First-principles data

## Pb2Sn2Te3Se in Cm, no. 8
r²SCAN results
average distance from Te to its 6 nearest neighbors: 3.221 Å

## HInSe2 in R3m, no. 160
RPA@r²SCAN results
E_f: -0.3 eV/atom

## BaMg8As6 in R-3, no. 148
GGA-PBEsol results
Debye temperature ΘD from the average sound velocity: 305.1 K

## Ta2ZnAl in I4/mmm, no. 139
LDA results
E_f: -0.1 eV/atom